Computed values

Within r²SCAN+rVV10, the (103) surface plane of orthorhombic As2LaMn2NdTe2 in No. 25 (remark: may be polar) is found to have a surface energy of 1.09 J/m².
The (10-12) surface plane of trigonal BaIr2Ni3O12 in No. 147 was studied in r2SCAN, where its surface energy equals 0.95 J/m².